| Crystal | Symmetry | Case | Method | Remark | Result |
|---|---|---|---|---|---|
| NbMo2TiC4(010) | C2/m, No. 12 | slab thickness = 6.1 Å | HSE06 | doubtful: it includes the strain energy of another functional's geometry | E_surf 3.13 J m-2 |
| AuCuCs2Cl6 | I4/mmm, No. 139 | - | PBEsol | - | hole conductivity effective mass (directional harmonic mean) 0.299 mₑ; Hill-averaged shear modulus GH 9.27 GPa; Young's modulus E in the Hill approximation 23.55 GPa; elastic stiffness coefficient c11 34.16 GPa; elastic stiffness coefficient c12 13.08 GPa |
| MgZn2-type Cd2Yb(10-10) | - | slab thickness = 15.4 Å | HSE06 | doubtful: it includes the strain energy of another functional's geometry | E_surf 0.67 J m-2 |
| RhKRb2F6 | Fm-3m, No. 225 | silver incorporated on the potassium sublattice, 1 in every 4 substituted | MACE-MPA-0 (machine-learned potential) | - | energy of substitution 3.71 eV |
| YScInAl | F-43m | (110) surface, 12.5 Å film | HSE06 | - | work function Φ 3.70 eV |
| GaCuSi2O6 | R3, No. 146 | neutral copper-on-gallium antisite, 40-atom supercell, referenced to the pure elements | HSE06 | doubtful: it includes the strain energy of another functional's geometry | defect formation energy 2.56 eV |
| CoCl3 | C2/m, No. 12 | two-dimensional crystal, thickness of 3 layers | HISS | - | ionization potential (IP) 8.87 eV |
| GaPt4Sc5 | P4/mmm, No. 123 | neutral platinum-on-scandium antisite (next to 8 Pt and 6 Sc), 40-atom supercell | r2SCAN | doubtful: the result may have an error that comes from the set-up or the analysis | mean outward displacement of first-shell atoms from the defect site -0.016 Å |
| SnGa3Al2Ag2Ba2 | C2, No. 5 | - | SevenNet-l3i5 (machine-learned potential) | - | Hill-averaged shear modulus GH 14.13 GPa; Young's modulus E in the Hill approximation 38.65 GPa; highest phonon frequency at q = 0 for the cell used in the calculation 215.9 cm-1; alloy formation enthalpy from the Imm2 parent compounds BaAgAlGa2 and BaAgAlSn2 -14.97 meV atom⁻¹; νH 0.368; longitudinal wave speed cL in a polycrystal 3.393 km s⁻¹ |
| Ca4N2ClI | R-3m, No. 166 | arsenic incorporated on the nitrogen sublattice, 1 in every 8 substituted | MACE-MPA-0 (machine-learned potential) | - | energy of substitution 0.62 eV |
| In5Sr(10-10) | P6/mmm, No. 191 | slab thickness = 17.9 Å | r2SCAN+rVV10 | - | E_surf 0.79 J m-2 |
| Cu | R-3m | (10-11) surface, 10.8 Å film | r2SCAN | - | density of states N(E) averaged over approximately EF ± 0.2 eV 0.288 states/eV per atom |